According to RPBE//rev-vdW-DF2, the surface step CH3C(CH2)(O)C(CH)CH2* + O* → CH3C(CH)(O)C(CH)CH2* + OH* on the (10-11) face of ruthenium (remark: not checked against measurements) has a reaction energy (each species adsorbed separately) of 0.74 eV.
At the RPBE//r2SCAN+rVV10 level, the etch step ClF3(g) → ClF2 (on 3 Pd) + F (on 3 Pd) (ClF3 breaking its Cl-F bond) on adsorbate-free Pd(111) (1.05 nm² cell) (remark: not checked against measurements; its electronic state is in doubt) shows a reaction energy (from the separated reactants to the product) of -2.29 eV.
At the optB88-vdW//rev-vdW-DF2 level, SiH3I(ads) → SiH3(ads) + I(ads) on Si-terminated tetragonal WSi2(112) (remark: not checked against measurements) shows a reaction energy (each species adsorbed separately) of -1.31 eV.
According to r2SCAN+rVV10//rev-vdW-DF2, Br atom transfer from adsorbed Al(CH3)Br to the Al-terminated Al3Ta(110) surface, leaving Al(CH3)* (remark: this method puts whole depositions too far uphill) has a reaction energy (each species adsorbed separately) of 0.47 eV.
According to optB88-vdW//r2SCAN+rVV10, the reaction BuSH → SBu* + H* (by S-H scission; BuSH = butanethiol) on bare amorphous HfO2 (1.19 nm² cell) (remark: not checked against measurements; one patch of a glass that a learned potential made) has a reaction energy (from the separated reactants to the adsorbed products, with the surface annealed) of -2.11 eV.
At the optB88-vdW//rev-vdW-DF2 level, the reaction cyclo[CCHCHCHCH]* → cyclo[CCCHCHCH]* + H* on Al/Sc-terminated Al3Sc(111) precovered with 13.8 Al per nm² (1.16 nm² cell) (remark: not checked against measurements; the surface itself rearranges; an adsorbed state may be short-lived) shows a reaction energy (each species adsorbed separately) of 0.17 eV.
At the optB88-vdW//rev-vdW-DF2 level, the Ta(CH3)3Cl2* + SiCl3* → Ta(CH3)3Cl* + SiCl4* step on the (10-12) surface of TaSi2 with Si termination (remark: this method puts whole depositions too far uphill) shows a reaction energy (each species adsorbed separately) of 0.87 eV.
According to optB88-vdW//rev-vdW-DF2, CH3CH(CH3)OH* dissociation to CH3C(CH3)OH* + H* at the (111) surface of copper (remark: not checked against measurements) has a reaction energy (each species adsorbed separately) of 1.02 eV.